Computed values

1. free-standing β-Ga₂O₃ (001) slab (C2/m phase) with 6 cation layers, indexed on a 12.2 × 3.0 × 5.8 Å cell, 2×1 cell, with 5 H2O taken up on each face per 37 Å² cell: LDA on r²SCAN+rVV10 geometries (remark: not checked against measurements) energy relative to the bulk β (C2/m) phase and free H2O at 0 K -345.8 meV per cation